Simulation summary

Within GW (G0W0@PBE), ordered In0.5Al0.5P (#8) is found to have a calculated smallest direct gap of 2.352 eV. As measured, In0.5Al0.5P (alloy, F-43m) has a smallest direct gap of 2.61 eV (film, 6e+17 carriers per cm³, p-type cladding layer in laser structure, photoreflectance).
Within PBEsol, ordered Ta0.25Nb0.75N (#5) (C2 ordered phase, 44% dissimilar pairs) is found to have a formation energy of -1.4 eV/atom.
Within SevenNet-l3i5 (machine-learned potential), MnCoPt3Ni3 (#115) (remark: without LO-TO splitting) is found to have a highest zone-center phonon of 254 cm-1.
Within PET-OMat-S (machine-learned potential), HfMoN2 (#187) is found to have a bulk modulus of 286 GPa.